Pd2SrSi2 (100) (I4/mmm), slab thickness = 6.4 Å / HSEsol / computed E_gap 0.00 eV
Al2CuPt2Ru3 (P4/mmm) / r2SCAN / cell volume per atom 13.8 Å³ per atom
AlNaP2Se6 (C2), isolated sheet, 2 layers thick / MACE-MPA-0+D3(BJ) (machine-learned potential) / cleaving energy 0.29 J/m2
La2IrAg (R-3m), (11-20) surface, 4.2 Å film / HISS / electron work function 3.02 eV
CoVTa (P4/nbm) / PBEsol / cell volume per atom 13.7 Å³ per atom
Ta4CuGa (I422), neutral Cu vacancy, 24-atom cell / r2SCAN / avg. 1NN radial relaxation around the defect (+ outward, − inward) -0.021 Å / maximum displacement of a host atom from its unrelaxed position 0.027 Å
AgAuZr4 (101) (P4/mmm), slab thickness = 12.5 Å / MS-B86bl / electronic density of states near the Fermi level (within about 0.2 eV) 0.785 states/eV per atom
CrKS2 (R3m), point defect Mg_Cr, 1/7 substitution / PBEsol+DMFT / largest screened d-shell local moment in the paramagnetic phase 3.049 μB / largest equal-time local magnetic moment of any d shell 3.277 μB
HgBa2AsSb (010) (P21/m), slab thickness = 4.7 Å / HSE06 / γ_surf 0.51 J/m2
YbK2CsP2O8 (P-3m1), point defect Se_O (site 1 of 2), 1/16 substitution / PBEsol (remark: 4f levels left out) / computed largest energy gap near the Fermi level 3.781 eV / computed E_gap (HOMO-LUMO) 3.781 eV
La2OSe2 (110) (Cmc21), slab thickness = 12.0 Å / PBEsol / mean nearest-neighbour distance 2.527 Å / height difference between the highest and lowest nuclei in the film 12.05 Å / minimum distance between any two atoms 2.145 Å
SnTiZrS6 (R3), isolated sheet, 1 ML / rVV10 / cleaving energy 0.36 J/m2